{"compound": "Zr2Si", "space_group": "I4/mcm", "system": "at the r2SCAN equilibrium geometry", "method": "HSE06 + Boltzmann transport with a constant mean free path", "remark": "the same calculation in r2SCAN missed its lab check; a component's sign depends on the scattering that is assumed; so anisotropic that a polycrystal's value can lie far from the mean", "ordinary R_H at 295 K (H ∥ a, low-field limit, negative if electron-like) [×10⁻¹⁰ m³/C]": -0.408, "low-field ordinary Hall coefficient R_H at 295 K for B ∥ c [×10⁻¹⁰ m³/C]": 10.9, "orientation-averaged normal Hall coefficient at 295 K (low field, negative for n-type conduction) [×10⁻¹⁰ m³/C]": 3.36}